Simulation summary

- AgCuSn in P-6m2, same cell size and shape as AgCuGa: r2SCAN+D3(BJ) DOS near E<sub>F</sub> (about ±0.2 eV) 0.218 states/eV per atom, average band velocity magnitude at E<sub>F</sub> 9.651 10⁵ m/s
- NbCuSn in P63/mmc: MS2 DOS near E<sub>F</sub> (about ±0.2 eV) 0.906 states/eV per atom
- CrSi2-type TaGe<sub>2</sub>, external pressure of 10 GPa: rVV10 DOS near E<sub>F</sub> (about ±0.2 eV) 0.363 states/eV per atom
- Cu<sub>2</sub>Co in P-3m1: DFT-LDA DOS near E<sub>F</sub> (about ±0.2 eV) 1.079 states/eV per atom, spin polarisation in the vicinity of the Fermi level -68.84 %, maximum local spin moment 1.212 μB
- Ti2MoSb in P4/mmm: MS-PBEl DOS near E<sub>F</sub> (about ±0.2 eV) 0.752 states/eV per atom, average band velocity magnitude at E<sub>F</sub> 3.402 10⁵ m/s
- ordered In<sub>0.75</sub>Ga<sub>0.25</sub>Bi in P-43m: HSE DOS near E<sub>F</sub> (about ±0.2 eV) 0.071 states/eV per atom
- Au<sub>3</sub>Si in P6<sub>3</sub>/mmc: r²SCAN DOS near E<sub>F</sub> (about ±0.2 eV) 0.263 states/eV per atom
- Zr2Ge in P4/nmm: r²SCAN DOS near E<sub>F</sub> (about ±0.2 eV) 0.633 states/eV per atom, Drude ħω_p (rms average over x, y and z) 3.788 eV, ab-plane unscreened plasma frequency 4.098 eV, ħω_p,c 3.072 eV, product of resistivity and electron mean free path, averaged over directions 16.03 10⁻¹⁶ Ω m², ab-plane ρ × λ 14.24 10⁻¹⁶ Ω m²